- orthorhombic Au4BiIn7 (Amm2, No. 38), Sn_{In} center (site 5 of 5), 7.14% Sn doping: optB86b-vdW density of states within about 0.4 eV of the Fermi level 0.382 states/eV per atom
- trigonal PtTe2 (platinum ditelluride) (P-3m1, No. 164), neutral Te_{i} center, calculated in a cell of 27 atoms: GGA-PBE density of states within about 0.4 eV of the Fermi level 0.463 states/eV per atom
- orthorhombic GeSi7W4 (Amm2, No. 38): rSCAN density of states within about 0.4 eV of the Fermi level 0.111 states/eV per atom
- ZrMo2WTe8 (Pm): GGA-PBEsol density of states within about 0.4 eV of the Fermi level 0.511 states/eV per atom
- rhombohedral BiO3Ru (R3c, No. 161), Hf_{Bi} center, 1 out of 6: r²SCAN (remark: doubtful) density of states within about 0.4 eV of the Fermi level 0.546 states/eV per atom
- cubic Ir2Zn11 (I-43m, No. 217): PW91 (remark: doubtful) density of states within about 0.4 eV of the Fermi level 0.320 states/eV per atom
- CuO (F-43m), N substituting for O, 12.5% N: BLYP density of states within about 0.4 eV of the Fermi level 1.002 states/eV per atom
- half-Heusler BiCuMg (F-43m, No. 216), Sn_{Bi} center, 1 out of 8: GGA-PBE density of states within about 0.4 eV of the Fermi level 0.217 states/eV per atom
- D023 Pd3Tl: GGA-PBE (remark: doubtful) density of states within about 0.4 eV of the Fermi level 0.450 states/eV per atom
- shandite-type Pb2Rh3Se2, neutral v_{Pb} center (6-fold site), calculated in a cell of 28 atoms: GGA-PBEsol (remark: doubtful: the average over energy may be far from the value at the Fermi level itself, and can even change the other way) density of states within about 0.4 eV of the Fermi level 0.435 states/eV per atom
- Hf2TiC3 (P-3m1), neutral C interstitial, 24-atom cell: GGA-PBEsol density of states within about 0.4 eV of the Fermi level 0.195 states/eV per atom
- Sn2GeSi (R3m): GGA-PBEsol density of states within about 0.4 eV of the Fermi level 0.203 states/eV per atom
- monoclinic NbO3Ta (Cm, No. 8), neutral v_{O} center (next to 1 Nb and 2 Ta), calculated in a cell of 30 atoms: GGA-PBEsol (remark: doubtful: the average over energy may be far from the value at the Fermi level itself, and can even change the other way) density of states within about 0.4 eV of the Fermi level 0.276 states/eV per atom
- orthorhombic TiSi (titanium monosilicide) (Cmmm, No. 65), Nb_{Ti} center, 1 out of 16: r²SCAN density of states within about 0.4 eV of the Fermi level 0.575 states/eV per atom
- HfZr5N6 (Pmmm), C substituting for N (site 4 of 4), 1 in 12: GGA-PBEsol density of states within about 0.4 eV of the Fermi level 0.295 states/eV per atom
- hexagonal NbSe2Te2W (P-6m2, No. 187), neutral v_{W} center, calculated in a cell of 24 atoms: rev-vdW-DF2 density of states within about 0.4 eV of the Fermi level 0.639 states/eV per atom
- monoclinic NbS6W2 (Cm, No. 8): optB86b-vdW (remark: doubtful) density of states within about 0.4 eV of the Fermi level 0.313 states/eV per atom
- hexagonal MgPb2 (P-6m2, No. 187), Bi_{Pb} center (next to 6 Mg and 6 Pb), 1 out of 16: DFT-LDA (remark: doubtful) density of states within about 0.4 eV of the Fermi level 0.411 states/eV per atom
- Ti3Mo3Ga4 (Amm2), Si substituting for Ga (site 3 of 3), 25% Si: DFT-LDA density of states within about 0.4 eV of the Fermi level 0.470 states/eV per atom
- rhombohedral Pd3PtSe8 (R-3, No. 148): GGA-PBEsol density of states within about 0.4 eV of the Fermi level 0.568 states/eV per atom, energy of mixing from PdSe2 and PtSe2 in the Pa-3 structure -0.012 meV/atom
- diamond-cubic germanium (Fd-3m, No. 227): GGA-PBE density of states within about 0.4 eV of the Fermi level 0.035 states/eV per atom
- NaCl-type lutetium bismuthide, Hf_{Lu} center, 12.5% Hf doping: GGA-PBEsol density of states within about 0.4 eV of the Fermi level 0.249 states/eV per atom
- tetragonal CsMn2P2 (I4/mmm, No. 139), Ba_{Cs} center, 1 out of 5: r²SCAN density of states within about 0.4 eV of the Fermi level 0.547 states/eV per atom, spin polarisation near the Fermi level -39.60 %, net spin moment of the cell 19.97 μB, largest spin moment on one atom 2.141 μB
- Ti2VPt (Fm-3m), Zn substituting for Pt, 1 in 8: r²SCAN density of states within about 0.4 eV of the Fermi level 0.765 states/eV per atom, spin polarisation near the Fermi level -56.33 %, net spin moment of the cell 9.912 μB, largest spin moment on one atom 1.932 μB